With GW (G0W0 from r²SCAN), we obtain for rhombohedral ordered CdSe0.25S0.75 in R3m a theoretical min. direct gap of 1.98 eV, a QP weight at the VBM of 0.77, a quasiparticle weight at the conduction band minimum of 0.81, a bandgap calculated with spin–orbit coupling (SOC) of 1.88 eV and a theoretical lowest direct bandgap including spin-orbit interaction of 1.88 eV.

Calculations on trigonal MgZr in P-3m1 with r²SCAN yield an average Bader volume of Mg of 17.8 Å³ and an average Bader volume of Zr of 27.2 Å³.

With r²SCAN, we obtain for Mn2Cu2Al3 in Cmmm a largest local spin moment inside an integration sphere of 3.24 μB.

With r²SCAN+rVV10, we obtain for orthorhombic Rb2LiGaSb2 in Ibam a number of electrons in occupied 4p states per Rb atom of 6.0, a barycentre of the filled part of the Rb 4p band referenced to the valence band edge Ev of -12.12 eV, a number of electrons in occupied 4s states per Ga atom of 1.2, a barycentre of the filled part of the Ga 4s band referenced to the valence band edge Ev of -6.40 eV, a number of electrons in occupied 4p states per Ga atom of 2.0 and a number of electrons in occupied 5s states per Sb atom of 1.6.

Calculations on orthorhombic ScMgZr6 in Amm2 with r²SCAN yield an ε″ (interband, 0.5 eV) of 86, an ε″ (interband, 0.75 eV) of 59, an ε″ (interband, 1 eV) of 49, an ε″ (interband, 1.25 eV) of 35, an ε″ (interband, 1.5 eV) of 26 and an ε″ (interband, 2 eV) of 24.

Calculations on triclinic C26H32N4O8Zn in P-1 with r²SCAN+rVV10 yield a C44 of 6.6 GPa, a C55 of 14.1 GPa, a C66 of 13.8 GPa, a C14 of -1.3 GPa, a C15 of 12.2 GPa and a C16 of -3.9 GPa.

Calculations on monoclinic SrFePuO5 in C2/c with HSE yield a theoretical band gap of 2.7 eV.

Calculations on rhombohedral Ca3Ni7B2 in R-3m with r²SCAN yield a real part of the dielectric constant at a wavelength of 633 nm of -5.9 and a dielectric loss factor ε″ at 633 nm wavelength of 15.